crystal  symmetry  case  functional  remark  work function [eV]  expt.
MoSTe  -  Bi substituting for Te in a sheet, 1 in 12  DFT (LDA)  doubtful  5.83  -
TaTe$_4$ (tantalum tetratelluride)  No. 124  (110) slab, slab thickness = 13.8 Å  DFT (LDA)  -  4.07  -
ThSb (thorium monoantimonide)  -  (001) surface slab, thickness ~13 Å, Sn replacing the outermost Sb atoms  rev-vdW-DF2  -  4.11  -
BiSbSeTe$_2$  -  Br$_{Te}$ (next to 2 Bi and 1 Sb) in a sheet, sublattice concentration 1/8  WC  doubtful  4.33  -
MoSeTe  No. 186  two-dimensional (2D) nanosheet, layer count 4  TPSS  doubtful  5.51  -
Co3Se4  C2/m  (001) surface, 5.3 Å film  DFT-PBEsol  -  5.00  -
(110)-oriented TiVSi$_4$ surface  No. 22  slab thickness = 4.0 Å  DFT-PBEsol  -  4.03  -
(110)-oriented CoNiSi$_2$ surface  No. 25  slab thickness = 4.3 Å  DFT-PBEsol  -  4.99  -
(110)-oriented VAu$_4$ surface  No. 87  slab thickness = 13.8 Å  rSCAN  -  4.94  -
TiNbO$_4$  -  (100) surface slab, approximately 10 Å in thickness, {110}-oriented with respect to the parent tetragonal axes  DFT-PBEsol  -  4.80  -
C  R-3m  sheet, 4 layers  rev-vdW-DF2  doubtful  4.44  C (graphene): work function 4.52 eV (monolayer, undoped transferred graphene film)
(110)-oriented Hf$_2$TiN$_3$ surface  No. 139  slab thickness = 6.7 Å  DFT-PBE  -  2.32  -
(010)-oriented ordered Hf$_{0.5}$Ti$_{0.5}$N surface  No. 12  slab thickness = 4.6 Å  DFT-PBE  -  3.37  -
(11$\bar{2}$0)-oriented BeGeAs$_2$ surface  No. 160  slab thickness = 5.7 Å  PBE+rVV10L  -  5.34  -
PdIn2  I4/mmm  (010) surface, 5.5 Å film  DFT (r2SCAN)  -  4.26  -
GaB3N3As  Cm  sheet, 2 layers  DFT (LDA)  doubtful  3.26  -